{"formula": "clean TiN(100) vs. a-SiO₂ with 4.1 OH/nm²", "case": "initial uptake of RuO4 after the inhibitor CF3COOH (100 Pa; a layer with a one-molecule gap in each cell wherever it stays), p_precursor = 10 Pa", "xc": "transition-state theory on rev-vdW-DF2//r2SCAN+rVV10 (no better than guessing on published processes)", "remark": "this method missed its lab check on sticking probabilities; first steps on ideal surfaces, not a film's selectivity; one patch of a glass that a learned potential made; the limits are for a further step that takes 1 s or no time; the slab has a lower form; this approach missed its lab check on selectivity; uptake on TiN(100) is rough", "lower limit of lg(r_TiN(100)/r_SiO₂) at 150 °C": 12.2, "lower limit of lg(r_TiN(100)/r_SiO₂) at 250 °C": 10.7, "lower limit of lg(r_TiN(100)/r_SiO₂) at 350 °C": 9.6, "upper limit of lg(R_TiN(100)/R_SiO₂) at T = 150 °C": 24.7, "upper limit of lg(R_TiN(100)/R_SiO₂) at T = 250 °C": 23.1, "upper limit of lg(R_TiN(100)/R_SiO₂) at T = 350 °C": 21.9}